First-principles data

## CaF₂ [No. 225], W interstitial defect (Wᵢ), growth conditions chosen to minimise the dopant's formation energy, W chemical potential 0 eV referenced to the element
r2SCAN with HSE06 band edges results
remark: a lower state may be missing; not checked against measurements
defect formation energy at the valence band maximum (q = +1): 3.77 eV
defect formation energy at the valence band maximum (q = 0): 11.24 eV